DFT results

| crystal | space group | method | remark | electron effective mass [electron masses] |
|---|---|---|---|---|
| monoclinic CsLi2AuS2 | C2/m | GGA-PBE | doubtful | 0.57 |